DFT results

GeSi [P63mc], V_Ge[0] (site 2 of 2), 32-atom simulation cell, Si-rich chemical potentials by PET-MAD-S 1.6 (machine-learned potential) -> defect formation enthalpy ΔHf 3.05 eV
AsIn4PSb2 [R3m], In_Sb[0] (site 1 of 2), relative to the pure elements, supercell of 32 atoms by PBE (remark: doubtful: it includes the strain energy of another functional's geometry) -> defect formation enthalpy ΔHf 1.00 eV